Hf2Se [P63/mmc] / optB86b-vdW / magnetic moment per atom: 0.00 Bohr magnetons per atom
O6Sc2Se [P212121] / r²SCAN / bulk modulus: 168 GPa
AlPSZn [R3m] / HSE06 / ν of the strongest IR band at the HSE06 level: 456 cm-1 / IR intensity of the strongest mode (HSE06): 733 km/mol per formula unit / volume-normalised total infrared band strength at the HSE06 level: 20.48 km/mol per Å³ / HSE06-calculated ratio of the strongest infrared line's strength to the summed strength of all lines: 44 % / maximum phonon frequency ω_max at Γ (HSE06, no NAC): 456 cm-1
Rb2S4Te [P21/c] / r²SCANh / electronic contribution to the dielectric constant: 3.95 / wavenumber of the lowest optical phonon at the Γ point: 28 cm-1 / highest Γ-point phonon frequency including LO–TO splitting: 516 cm-1
BiSb2Te3 [P-3m1] / HSE06+D3 / formation energy per atom: -0.15 eV atom⁻¹
AsGe3P2 [C2/m] / HSE06 / calculated smallest valence-to-conduction band separation at the same k-point: 1.31 eV
Ca5O13V3 [P63/m] / r²SCAN / cell volume per atom: 13.8 Å³/atom
Ca3Cu2O5 [Immm] / r²SCAN / cell volume per atom: 12.1 Å³/atom
AlMn3Nb2(10-10) surface [P63/mmc] / r²SCAN / surface energy per unit area: 2.31 J/m^2
Ca4O6Pd [R-3c] / phonons at Γ and the response to a field (r²SCAN) / total (electronic + ionic) dielectric constant passed to AMSET: 15.8 / effective PO phonon energy ħω_PO: 54 meV
IrNb5(100) surface [Cmmm] / r²SCAN / surface energy per unit area: 2.50 J/m^2
As3Ca2Ge2P(001) surface [C2] / r²SCAN (remark: perhaps lowered by a distortion) / surface energy per unit area: 0.60 J/m^2
wolframite-type manganese molybdate, gap: HSE06, wavelength: 365, thickness: 500 / r²SCAN+U with independent particles and HSE06's gap / polarization-dependent absorption edge shift: 0.14 eV / α at λ = 365 nm: 30.83 per μm / photovoltaic efficiency limit for an absorber thickness of 500 nm: 8.4 % / high-frequency dielectric constant ε∞ in the independent-particle approximation: 6.17
antimony telluroiodide [C2/m] / r²SCAN+rVV10 / magnetic moment per atom: 0.00 Bohr magnetons per atom
NaO2Tl [R-3m] / G0W0@r²SCAN, before the exciton / one-shot GW bandgap before subtracting the exciton binding energy: 1.97 eV
CoLi3Ni4O8 [C2/m] / r²SCAN / theoretical density: 5.44 g/cm³ / E_compound − E_competing phases: 9 meV atom⁻¹ / energy of cohesion: 4.68 eV atom⁻¹ / total density of states (TDOS) at EF: 0.11 per eV per atom
CdPd [P4/mmm] / r²SCAN / phonon-limited resistivity along the most conductive direction at 300 K: 2.21 μΩ·cm
calcium gallate [Pna21] / r²SCANh / εs: 11.2; vs expt.: CaGa2O4 (phase not stated): static permittivity = 10.6 (ceramic, at microwave frequency, sintered at 1275 C)
Bi2CaRh [P4/nmm] / r²SCAN / G: 25 GPa / Young's modulus E: 64 GPa
AgF5Zn2 [C2/m] / r²SCAN / formation energy per atom: -2.18 eV atom⁻¹
F6In2Mn [Imma] / r²SCAN+rVV10 with independent particles and HSE06's gap, at long wavelengths / Δn(ω→0) in the IPA: 0.047 / independent-particle refractive index in the long-wavelength limit: 1.57
CsF5OTiZn [Imma] / r²SCAN+rVV10 / cell volume per atom: 15.2 Å³/atom
IrO9P3 [P-1], temperature: 300 / Boltzmann equation in PET-MAD, on a structure that the potential relaxed and DFT didn't / average phonon thermal conductivity at 300 K from Boltzmann transport with an ML potential: 3.86 W/(m K) / κph at 300 K along the most thermally conductive direction, from the BTE using a machine learning potential (MLP): 4.45 W/(m K) / smallest principal value of the MLIP-based BTE lattice thermal conductivity tensor at 300 K: 3.28 W/(m K) / ratio of largest to smallest principal lattice thermal conductivity at 300 K from the phonon Boltzmann equation with a machine-learnt potential: 1.36 / mean lattice contribution to the thermal conductivity at 300 K with all elements monoisotopic (Boltzmann equation, machine-learnt potential): 3.87 W/(m K) / phonon ⟨Γ/ω⟩ at 300 K (MLIP, BTE): 1.94 %
LaCO [C2/m] / Meep, on r²SCAN with the gap of HSE06 / extinction ratio of the wire-grid polarizer at 193 nm: 42.2 dB / transmittance of the wire-grid polarizer at 193 nm: 14 %